Simulation summary

| crystal | symmetry | functional | net spin moment [Bohr magnetons per atom] |
|---|---|---|---|
| Ti$_3$Ni$_{15}$Ru$_5$P$_6$ | Cm | PBEsol | 0.00 |